Relaxed structures from a DFT study of these cases:
- tetrakis(dimethylamido)hafnium adsorbed on Si0.5Ge0.5(100), with OH on each dimer's Si and H on its Ge, on alternate sides of the row
- the reaction O-H* + Hf(NMe2)4 → O-Hf(NMe2)3* + HNMe2 (Hf(NMe2)4 = tetrakis(dimethylamido)hafnium) on Si0.5Ge0.5(100), with OH on each dimer's Si and H on its Ge, on alternate sides of the row
- the reaction Ge-H* + Hf(NMe2)4 → Ge-Hf(NMe2)3* + HNMe2 (Hf(NMe2)4 = tetrakis(dimethylamido)hafnium) on Si0.5Ge0.5(100), with OH on each dimer's Si and H on its Ge, on alternate sides of the row

They can include metastable forms and reference structures, such as a clean host or a free molecule. Learned potentials proposed many of the starting structures, and made any amorphous part.

A slab (C6Ge28H41HfN3O4Si28), relaxed in r2SCAN+rVV10 with the first 32 atoms held:
111
Lattice="11.0667 0 0 0 11.0667 0 0 0 32.5" pbc="T T F"
H 3.598 0.842 6.015
H 9.121 0.841 6.006
H 4.704 1.916 6.021
H 10.257 1.954 6.036
H 0.807 3.582 6.037
H 6.372 3.599 6.017
H 1.93 4.685 6.029
H 7.483 4.721 6.046
H 9.133 6.326 6.044
H 3.584 6.371 6
H 4.724 7.488 6.036
H 10.237 7.505 6.044
H 0.831 9.102 6.049
H 6.342 9.119 6.042
H 1.928 10.234 6.017
H 7.467 10.225 6.018
Ge 2.767 0 6.959
Ge 8.3 0 6.959
Si 0 2.767 6.959
Ge 5.533 2.767 6.959
Ge 2.767 5.533 6.959
Si 8.3 5.533 6.959
Si 0 8.3 6.959
Si 5.533 8.3 6.959
Si 1.383 1.383 8.343
Ge 6.917 1.383 8.343
Si 4.15 4.15 8.343
Ge 9.683 4.15 8.343
Si 1.383 6.917 8.343
Si 6.917 6.917 8.343
Ge 4.15 9.683 8.343
Ge 9.683 9.683 8.343
Si 2.723 2.808 9.675
Si 0.05 5.515 9.702
Ge 5.533 5.533 9.72
Ge 2.754 8.276 9.742
Si 8.258 8.305 9.688
Si 5.545 11.053 9.716
Ge 0.003 0.037 9.763
Ge 8.332 2.739 9.785
Ge 4.114 1.391 10.994
Ge 9.667 6.904 10.988
Si 1.368 4.132 11.132
Si 6.932 4.161 11.057
Si 1.4 9.692 11.068
Si 9.717 1.394 11.22
Ge 4.159 6.917 11.22
Ge 6.903 9.671 11.162
Si 8.279 5.544 12.349
Ge 5.53 2.788 12.377
Ge 11.06 8.311 12.385
Si 2.771 11.055 12.368
Si 0.035 2.763 12.564
Ge 2.727 5.491 12.619
Si 5.538 8.309 12.629
Ge 8.34 11.06 12.625
Si 1.45 1.297 13.82
Ge 9.635 4.229 13.835
Si 6.982 6.844 13.825
Si 4.087 9.763 13.846
Ge 6.832 1.433 13.926
Si 9.776 9.618 13.911
Ge 4.23 4.105 13.968
Ge 1.288 6.961 13.964
Si 4.996 0.455 15.108
Ge 3.259 2.185 15.126
Ge 7.771 3.33 15.14
Si 10.481 6.046 15.147
Ge 8.782 7.792 15.102
Ge 2.263 8.876 15.126
Si 0.504 10.609 15.082
Si 6.069 5.112 15.151
H 8.376 8.131 16.547
O 0.143 0.094 16.61
H 2.834 2.488 16.577
H 8.198 2.972 16.578
H 2.674 8.547 16.574
O 5.745 5.593 16.661
O 5.361 11.017 16.65
O 10.67 5.66 16.753
H 0.076 4.845 16.946
H 5.777 0.607 17.216
H 10.788 10.529 17.197
H 2.108 5.848 17.369
H 3.273 4.563 17.724
H 5.367 8.57 17.829
H 7.012 9.171 17.994
C 2.667 5.357 18.179
Hf 5.464 5.948 18.591
C 6.171 8.745 18.557
H 7.91 4.634 18.828
H 1.942 4.866 18.845
H 2.132 7.902 18.792
N 3.505 6.301 18.896
H 7.485 2.932 19.029
N 6.536 7.523 19.249
H 5.801 9.515 19.25
C 7.38 3.928 19.483
C 2.747 7.357 19.523
N 5.989 4.307 19.643
H 8.54 8.06 19.639
H 5.267 2.359 20.037
H 3.419 8.071 20.003
C 7.638 7.705 20.16
H 2.067 6.961 20.29
H 7.914 3.916 20.444
C 5.251 3.375 20.462
H 4.21 3.69 20.55
H 7.883 6.764 20.656
H 7.399 8.444 20.938
H 5.672 3.307 21.476

A slab (C6Ge28H41HfN3O4Si28), relaxed in r2SCAN+rVV10 with the first 32 atoms held:
111
Lattice="11.0667 0 0 0 11.0667 0 0 0 32.5" pbc="T T F"
H 3.598 0.842 6.015
H 9.121 0.841 6.006
H 4.704 1.916 6.021
H 10.257 1.954 6.036
H 0.807 3.582 6.037
H 6.372 3.599 6.017
H 1.93 4.685 6.029
H 7.483 4.721 6.046
H 9.133 6.326 6.044
H 3.584 6.371 6
H 4.724 7.488 6.036
H 10.237 7.505 6.044
H 0.831 9.102 6.049
H 6.342 9.119 6.042
H 1.928 10.234 6.017
H 7.467 10.225 6.018
Ge 2.767 0 6.959
Ge 8.3 0 6.959
Si 0 2.767 6.959
Ge 5.533 2.767 6.959
Ge 2.767 5.533 6.959
Si 8.3 5.533 6.959
Si 0 8.3 6.959
Si 5.533 8.3 6.959
Si 1.383 1.383 8.343
Ge 6.917 1.383 8.343
Si 4.15 4.15 8.343
Ge 9.683 4.15 8.343
Si 1.383 6.917 8.343
Si 6.917 6.917 8.343
Ge 4.15 9.683 8.343
Ge 9.683 9.683 8.343
Si 2.725 2.812 9.674
Si 0.047 5.517 9.703
Ge 5.534 5.528 9.721
Ge 2.756 8.275 9.742
Si 8.26 8.307 9.688
Si 5.545 11.052 9.714
Ge -0.001 0.037 9.761
Ge 8.334 2.739 9.787
Ge 4.118 1.393 10.988
Ge 9.665 6.906 10.992
Si 1.368 4.135 11.131
Si 6.931 4.155 11.063
Si 1.397 9.693 11.062
Si 9.717 1.394 11.223
Ge 4.161 6.912 11.219
Ge 6.904 9.671 11.162
Si 2.759 0.002 12.351
Ge 5.541 2.768 12.387
Si 8.265 5.553 12.351
Ge 0.002 8.308 12.388
Si 0.038 2.766 12.563
Ge 2.734 5.484 12.623
Si 5.539 8.304 12.624
Ge 8.34 11.058 12.631
Si 1.458 1.309 13.825
Ge 9.632 4.238 13.813
Si 6.975 6.847 13.846
Si 4.086 9.778 13.802
Si 9.778 9.613 13.907
Ge 6.846 1.426 13.958
Ge 4.234 4.084 13.963
Ge 1.307 6.968 13.972
Si 5.005 0.432 15.114
Ge 3.27 2.176 15.15
Ge 7.782 3.345 15.143
Si 10.513 6.024 15.136
Ge 8.798 7.782 15.104
Ge 2.271 8.91 15.107
Si 0.494 10.624 15.073
Si 6.05 5.104 15.162
H 8.389 8.157 16.54
O 0.127 0.1 16.602
H 2.844 2.514 16.59
H 8.253 3.013 16.577
H 2.722 8.629 16.558
O 5.45 10.993 16.637
O 5.679 5.543 16.673
O 10.865 5.535 16.685
H 10.36 4.779 16.999
H 4.848 10.369 17.054
H 10.596 10.614 17.113
H 2.623 5.216 17.63
H 1.928 6.836 17.623
H 5.748 1.919 18.187
C 2.37 6.072 18.274
H 6.829 3.276 18.532
H 6.568 7.92 18.496
Hf 5.19 5.47 18.602
C 5.977 2.701 18.923
H 3.373 2.065 19.003
H 1.584 5.732 18.962
N 3.54 6.561 18.981
H 8.217 7.508 18.975
N 4.841 3.573 19.176
H 2.855 8.548 19.19
C 7.173 7.519 19.321
C 3.698 2.859 19.691
N 6.715 6.198 19.706
H 6.323 2.209 19.844
H 2.86 3.541 19.842
C 3.254 7.718 19.793
H 7.102 8.235 20.153
H 4.158 8.064 20.297
H 8.572 5.534 20.469
H 2.503 7.494 20.564
H 3.925 2.383 20.656
C 7.515 5.622 20.761
H 7.148 4.627 21.016
H 7.482 6.237 21.672

A slab (Ge28H24O4Si28), relaxed in r2SCAN+rVV10 with the first 32 atoms held:
84
Lattice="11.0667 0 0 0 11.0667 0 0 0 32.5" pbc="T T F"
H 3.598 0.842 6.015
H 9.121 0.841 6.005
H 4.704 1.916 6.021
H 10.257 1.954 6.036
H 0.807 3.582 6.037
H 6.372 3.599 6.017
H 1.93 4.685 6.029
H 7.483 4.721 6.046
H 9.133 6.326 6.044
H 3.584 6.371 6
H 4.724 7.489 6.036
H 10.237 7.505 6.044
H 0.831 9.102 6.049
H 6.342 9.119 6.042
H 1.928 10.234 6.017
H 7.467 10.225 6.018
Ge 2.767 0 6.959
Ge 8.3 0 6.959
Si 0 2.767 6.959
Ge 5.533 2.767 6.959
Ge 2.767 5.533 6.959
Si 8.3 5.533 6.959
Si 0 8.3 6.959
Si 5.533 8.3 6.959
Si 1.383 1.383 8.343
Ge 6.917 1.383 8.343
Si 4.15 4.15 8.343
Ge 9.683 4.15 8.343
Si 1.383 6.917 8.343
Si 6.917 6.917 8.343
Ge 4.15 9.683 8.343
Ge 9.683 9.683 8.343
Si 2.723 2.808 9.675
Si 0.047 5.516 9.703
Ge 5.538 5.529 9.721
Ge 2.756 8.275 9.741
Si 8.257 8.305 9.688
Si 5.547 11.051 9.715
Ge 0.001 0.042 9.76
Ge 8.334 2.738 9.786
Ge 4.117 1.389 10.989
Ge 9.662 6.904 10.99
Si 1.365 4.132 11.131
Si 6.935 4.158 11.064
Si 1.398 9.696 11.057
Si 9.717 1.395 11.225
Ge 4.165 6.913 11.216
Ge 6.906 9.671 11.165
Ge 5.531 2.78 12.379
Si 8.283 5.538 12.362
Ge 11.051 8.326 12.373
Si 2.771 11.053 12.357
Si 0.036 2.765 12.57
Ge 2.729 5.49 12.611
Si 5.54 8.303 12.628
Ge 8.34 11.063 12.632
Si 1.455 1.291 13.811
Si 6.987 6.843 13.837
Si 4.083 9.759 13.831
Ge 6.831 1.431 13.937
Ge 9.636 4.226 13.856
Ge 1.289 6.978 13.928
Si 9.768 9.613 13.917
Ge 4.221 4.092 13.964
Si 5.001 0.429 15.112
Ge 3.264 2.169 15.134
Si 6.07 5.087 15.134
Si 10.528 6.032 15.14
Ge 8.799 7.779 15.117
Ge 2.256 8.884 15.113
Si 0.49 10.609 15.077
Ge 7.773 3.321 15.163
H 8.37 8.143 16.549
H 2.825 2.489 16.578
H 8.177 2.979 16.607
H 2.66 8.537 16.56
O 5.361 10.921 16.629
O 0.021 11.054 16.605
O 5.75 5.502 16.708
O 10.872 5.482 16.665
H 5.512 6.417 16.877
H 0.583 0.626 17.055
H 5.85 0.444 17.21
H 0.103 6.131 17.308

A slab (C6Ge28H41HfN3O4Si28), relaxed in r2SCAN+rVV10 with the first 32 atoms held:
111
Lattice="11.0667 0 0 0 11.0667 0 0 0 32.5" pbc="T T F"
H 3.598 0.842 6.015
H 9.121 0.841 6.005
H 4.704 1.916 6.021
H 10.257 1.954 6.036
H 0.807 3.582 6.037
H 6.372 3.599 6.017
H 1.93 4.685 6.029
H 7.483 4.721 6.046
H 9.133 6.326 6.044
H 3.584 6.371 6
H 4.724 7.489 6.036
H 10.237 7.505 6.044
H 0.831 9.102 6.049
H 6.342 9.119 6.042
H 1.928 10.234 6.017
H 7.467 10.225 6.018
Ge 2.767 0 6.959
Ge 8.3 0 6.959
Si 0 2.767 6.959
Ge 5.533 2.767 6.959
Ge 2.767 5.533 6.959
Si 8.3 5.533 6.959
Si 0 8.3 6.959
Si 5.533 8.3 6.959
Si 1.383 1.383 8.343
Ge 6.917 1.383 8.343
Si 4.15 4.15 8.343
Ge 9.683 4.15 8.343
Si 1.383 6.917 8.343
Si 6.917 6.917 8.343
Ge 4.15 9.683 8.343
Ge 9.683 9.683 8.343
Si 2.718 2.806 9.675
Si 0.048 5.516 9.701
Ge 5.544 5.526 9.72
Ge 2.754 8.276 9.739
Si 8.258 8.306 9.692
Si 5.549 11.052 9.713
Ge 11.065 0.047 9.762
Ge 8.333 2.735 9.788
Ge 4.121 1.391 10.985
Ge 9.662 6.897 10.991
Si 1.347 4.119 11.131
Si 6.939 4.154 11.069
Si 1.4 9.703 11.054
Si 9.712 1.395 11.235
Ge 4.171 6.916 11.205
Ge 6.918 9.688 11.169
Ge 5.53 2.779 12.381
Si 8.3 5.518 12.371
Ge 11.039 8.343 12.362
Si 2.782 11.053 12.352
Si 0.012 2.764 12.596
Ge 2.732 5.477 12.574
Si 5.553 8.31 12.61
Ge 8.331 0.022 12.669
Si 1.452 1.283 13.802
Si 6.994 6.841 13.801
Si 4.118 9.771 13.824
Ge 4.209 4.096 13.946
Ge 9.59 4.196 13.926
Ge 1.289 6.961 13.867
Si 9.766 9.616 13.942
Ge 6.832 1.49 13.979
Si 5.004 0.449 15.135
Ge 3.251 2.173 15.118
Si 6.056 5.108 15.096
Si 10.553 6.031 15.115
Ge 8.805 7.749 15.101
Ge 2.299 8.831 15.056
Si 0.556 10.552 15.052
Ge 7.749 3.33 15.363
H 8.382 8.052 16.549
H 2.664 8.492 16.522
H 2.792 2.492 16.561
O 5.637 5.695 16.608
H 5.315 6.602 16.593
O 0.226 10.932 16.644
O 10.997 5.623 16.672
O 5.322 11.027 16.678
H 8.799 0.25 16.777
H 0.966 0.263 17.113
H 0.577 6.22 17.06
H 6.043 0.434 17.159
H 10.293 1.925 17.331
H 7.732 10.033 17.334
H 0.315 3.296 17.521
C 8.319 10.898 17.666
C 10.716 2.618 18.069
Hf 7.861 2.82 18.075
N 7.457 0.818 18.307
H 4.962 2.361 18.303
H 4.388 4.031 18.253
H 9.111 10.537 18.333
H 0.247 2.017 18.771
C 4.996 3.322 18.827
N 9.669 3.356 18.755
N 6.362 3.803 18.946
H 5.782 5.815 19.105
H 10.788 5.073 19.215
H 6.139 10.484 19.188
C 6.792 0.251 19.475
C 6.439 5.092 19.601
H 7.455 5.492 19.556
C 10.202 4.292 19.716
H 4.53 3.183 19.813
H 6.18 1.003 19.976
H 7.523 10.936 20.2
H 9.4 4.772 20.279
H 10.863 3.788 20.435
H 6.145 5.023 20.658

A slab (C6Ge28H41HfN3O4Si28), relaxed in r2SCAN+rVV10 with the first 32 atoms held:
111
Lattice="11.0667 0 0 0 11.0667 0 0 0 32.5" pbc="T T F"
H 3.598 0.842 6.015
H 9.121 0.841 6.005
H 4.704 1.916 6.021
H 10.257 1.954 6.036
H 0.807 3.582 6.037
H 6.372 3.599 6.016
H 1.93 4.685 6.029
H 7.483 4.721 6.046
H 9.133 6.326 6.044
H 3.584 6.371 6
H 4.724 7.488 6.036
H 10.237 7.505 6.044
H 0.831 9.102 6.049
H 6.342 9.119 6.042
H 1.928 10.234 6.016
H 7.467 10.225 6.018
Ge 2.767 0 6.959
Ge 8.3 0 6.959
Si 0 2.767 6.959
Ge 5.533 2.767 6.959
Ge 2.767 5.533 6.959
Si 8.3 5.533 6.959
Si 0 8.3 6.959
Si 5.533 8.3 6.959
Si 1.383 1.383 8.343
Ge 6.917 1.383 8.343
Si 4.15 4.15 8.343
Ge 9.683 4.15 8.343
Si 1.383 6.917 8.343
Si 6.917 6.917 8.343
Ge 4.15 9.683 8.343
Ge 9.683 9.683 8.343
Si 2.72 2.807 9.673
Si 0.047 5.518 9.701
Ge 5.535 5.532 9.719
Ge 2.752 8.277 9.742
Si 8.26 8.307 9.69
Si 5.55 11.051 9.712
Ge 0.003 0.037 9.766
Ge 8.333 2.736 9.786
Ge 4.119 1.388 10.982
Ge 9.666 6.905 10.993
Si 1.354 4.125 11.128
Si 6.933 4.158 11.057
Si 1.4 9.693 11.072
Si 9.715 1.39 11.226
Ge 4.164 6.921 11.214
Ge 6.916 9.683 11.167
Ge 5.528 2.784 12.369
Si 8.28 5.536 12.352
Ge 11.05 8.322 12.393
Si 2.784 11.055 12.359
Si 0.02 2.761 12.575
Ge 2.723 5.485 12.591
Si 5.549 8.315 12.616
Ge 8.342 0.008 12.657
Si 1.449 1.287 13.804
Si 6.991 6.853 13.81
Si 4.118 9.775 13.836
Ge 6.835 1.475 13.949
Ge 4.215 4.1 13.94
Ge 9.607 4.22 13.859
Ge 1.295 6.952 13.934
Si 9.77 9.615 13.953
Si 5.006 0.468 15.127
Ge 3.252 2.183 15.109
Si 6.059 5.113 15.088
Si 10.532 6.016 15.144
Ge 8.799 7.752 15.112
Ge 2.311 8.838 15.084
Si 0.565 10.551 15.058
Ge 7.774 3.335 15.276
H 2.818 2.5 16.56
O 5.677 5.67 16.602
H 8.366 8.06 16.557
H 2.675 8.543 16.552
O 5.344 0.037 16.692
H 8.86 0.307 16.729
O 10.921 5.578 16.693
O 0.259 10.937 16.659
H 6.087 0.513 17.114
H 10.308 4.952 17.117
H 1.06 11.053 17.18
H 10.421 1.952 17.316
H 5.983 5.065 17.306
H 7.744 10.145 17.318
H 0.568 3.185 17.619
C 8.384 10.979 17.63
Hf 7.934 2.928 17.97
C 10.81 2.631 18.084
H 5.048 2.455 18.199
N 7.595 0.946 18.292
H 9.174 10.583 18.277
H 4.325 4.05 18.404
N 9.771 3.536 18.57
C 5.073 3.361 18.814
N 6.404 3.968 18.8
H 0.151 2.011 18.894
H 6.209 10.703 19.21
H 0.015 5.04 19.257
H 5.702 5.89 19.332
C 6.926 0.422 19.478
H 7.435 5.652 19.534
C 10.264 4.408 19.621
C 6.465 5.162 19.634
H 4.769 3.089 19.833
H 6.381 1.212 20
H 9.472 5.061 19.989
H 7.652 11.058 20.179
H 10.643 3.822 20.47
H 6.304 4.92 20.692

A slab (C8Ge28H48HfN4O4Si28), relaxed in r2SCAN+rVV10 with the first 32 atoms held:
121
Lattice="11.0667 0 0 0 11.0667 0 0 0 32.5" pbc="T T F"
H 3.598 0.842 6.015
H 9.121 0.841 6.006
H 4.704 1.916 6.021
H 10.257 1.954 6.036
H 0.807 3.582 6.037
H 6.372 3.599 6.017
H 1.93 4.685 6.029
H 7.483 4.721 6.046
H 9.133 6.326 6.044
H 3.584 6.371 6
H 4.724 7.488 6.036
H 10.237 7.505 6.044
H 0.831 9.102 6.049
H 6.342 9.119 6.042
H 1.928 10.234 6.017
H 7.467 10.225 6.018
Ge 2.767 0 6.959
Ge 8.3 0 6.959
Si 0 2.767 6.959
Ge 5.533 2.767 6.959
Ge 2.767 5.533 6.959
Si 8.3 5.533 6.959
Si 0 8.3 6.959
Si 5.533 8.3 6.959
Si 1.383 1.383 8.343
Ge 6.917 1.383 8.343
Si 4.15 4.15 8.343
Ge 9.683 4.15 8.343
Si 1.383 6.917 8.343
Si 6.917 6.917 8.343
Ge 4.15 9.683 8.343
Ge 9.683 9.683 8.343
Si 2.725 2.812 9.677
Si 0.051 5.515 9.703
Ge 5.536 5.523 9.724
Ge 2.757 8.271 9.738
Si 8.261 8.305 9.688
Si 5.543 11.056 9.714
Ge 11.062 0.042 9.759
Ge 8.331 2.742 9.786
Ge 4.122 1.401 10.995
Ge 9.667 6.9 10.99
Si 1.396 9.692 11.048
Si 1.371 4.136 11.138
Si 6.932 4.152 11.074
Si 9.718 1.405 11.222
Ge 4.153 6.901 11.218
Ge 6.902 9.672 11.156
Si 2.752 0 12.338
Ge 5.538 2.775 12.408
Si 8.28 5.543 12.358
Ge 0.01 8.304 12.375
Ge 8.333 0.005 12.616
Si 0.036 2.775 12.572
Ge 2.736 5.477 12.644
Si 5.531 8.298 12.606
Si 1.46 1.309 13.815
Si 6.962 6.839 13.823
Si 4.074 9.766 13.779
Ge 9.636 4.236 13.854
Si 9.787 9.634 13.869
Ge 6.851 1.425 13.971
Ge 4.244 4.091 14.005
Ge 1.293 6.963 13.982
Ge 8.776 7.824 15.047
Si 5.001 0.405 15.088
Ge 3.279 2.152 15.147
Ge 2.261 8.911 15.102
Si 0.492 10.63 15.06
Ge 7.783 3.336 15.173
Si 6.078 5.12 15.2
Si 10.464 6.075 15.16
H 3.421 5.962 16.432
H 8.412 8.234 16.491
O 0.106 0.096 16.59
H 2.854 2.429 16.599
H 8.245 2.985 16.599
H 2.199 4.7 16.63
H 2.699 8.637 16.562
O 5.397 10.903 16.607
O 5.802 5.642 16.695
O 10.583 5.76 16.788
H 4.708 10.361 17.005
H 0.226 5.172 17.064
H 10.547 10.619 17.075
C 2.779 5.476 17.168
H 2.063 6.232 17.533
H 5.562 8.005 17.468
H 7.591 6.858 17.721
H 6.626 1.642 17.976
H 6.82 9.101 18.063
H 4.967 2.203 18.206
N 3.554 4.909 18.239
C 6.221 8.22 18.312
N 7.067 7.04 18.576
C 5.949 2.143 18.679
Hf 5.527 5.237 18.702
H 2.111 3.458 18.758
H 8.482 2.964 18.915
N 6.429 3.463 19.024
C 2.691 4.275 19.216
H 5.63 8.432 19.204
H 8.589 8.236 19.452
H 5.863 1.498 19.568
C 7.754 3.422 19.601
H 1.969 4.985 19.655
C 8.016 7.326 19.659
H 8.118 4.429 19.832
H 8.712 6.497 19.771
H 3.274 3.85 20.036
H 3.512 7.183 19.953
H 7.773 2.848 20.541
N 5.1 5.972 20.604
H 7.461 7.457 20.588
C 4.06 6.94 20.869
H 4.454 7.883 21.286
H 6.542 4.848 21.643
H 3.328 6.559 21.599
C 5.763 5.591 21.83
H 6.236 6.448 22.342
H 5.057 5.151 22.553
